Calculated properties

According to r²SCAN+rVV10, the reaction Hf(NMe2)4 → Hf(NMe2)3* + NMe2* (dissociative adsorption) on Ru(0001), with a quarter layer of O in hcp hollows (2×2) (1.01 nm² cell) (remark: crowded by its periodic images) has a q_B(reacting Ru, TS) of 0.24 e, a q_B(reacting Hf, TS) of 2.37 e and a q_B(reacting N, TS) of -1.06 e.